Calculated properties

| Formula | Symmetry | System | Theory | Remark | l = 1 component of the spin population in the atom's PAW sphere [electrons] |
|---|---|---|---|---|---|
| beta-gallium(III) oxide | C2/m | defect pair of a beryllium dopant on a gallium site and a magnesium dopant on a gallium site, charge -1, spin 1/2, on the Ga site with 4 O at a mean 1.84 Å and the Ga site with 6 O at a mean 2.00 Å, about C1 symmetry, nucleus: O with 3 Ga at 1.86 to 1.96 Å, 2.61 Å from the atom with the most spin | HSE | - | 0.077 |
| monoclinic zirconium dioxide | P2_1/c | manganese dopant on a zirconium site, charge +2, spin 1/2, about C1 symmetry, nucleus: O with 1 Mn at 2.00 Å and 2 Zr at 2.33 to 2.50 Å, 2.0 Å from the atom with the most spin | HSE | the ground state is unsure; may be spin-contaminated | -0.766 |
| h-boron nitride | - | defect pair of a carbon dopant on a boron site and a vacant nitrogen site, at the measured lattice, charge -1, spin 1/2, about C1 symmetry, nucleus: N with 3 B at 1.44 to 1.47 Å, 2.83 Å from the atom with the most spin | HSE | this charge is never the stable one | 0.019 |
| 4H-SiC | P63mc | C on Si's site next to O on C's site, 4H polytype, charge +1, spin 1/2, on the hexagonal site of C and the quasi-cubic site of Si, about Cs symmetry, nucleus: O with 3 Si at 1.83 Å, part of the defect, 2.79 Å from the atom with the most spin | HSE | - | 0.005 |
| α-aluminum oxide | - | iridium interstitial, charge +2, spin 1/2, about Ci symmetry, nucleus: O with 4 Al at 1.85 to 1.99 Å, 4.68 Å from the atom with the most spin, mean of 2 alike | HSE | - | 0.004 |
| wurtzite zinc(II) oxide | P6_3mc | defect pair of a silver dopant on a zinc site and a sodium dopant on a zinc site, charge 0, spin 1, about Cs symmetry, nucleus: O with 2 Zn at 1.95 Å, 1 Ag at 2.06 Å and 1 Na at 2.24 Å, 2.06 Å from the atom with the most spin | HSE | - | 0.371 |
| orthorhombic disilicon dinitride oxide | Cmc2_1 | defect pair of a carbon dopant on a nitrogen site and a nitrogen-on-oxygen antisite defect, charge +1, spin 1/2, about C1 symmetry, nucleus: N with 1 C at 1.48 Å and 2 Si at 1.71 to 1.87 Å, part of the defect and with the most spin | HSE | - | 0.303 |
| HZO | Pc | defect pair of a lanthanum dopant on a zirconium site and a scandium dopant on a hafnium site, polar orthorhombic phase, Hf and Zr in alternate (001) planes, charge -1, spin 1/2, about C1 symmetry, nucleus: O with 1 Zr at 2.11 Å, 2 Hf at 2.13 to 2.25 Å and 1 La at 2.46 Å, 4.68 Å from the atom with the most spin | HSE | this charge is never the stable one | 0.012 |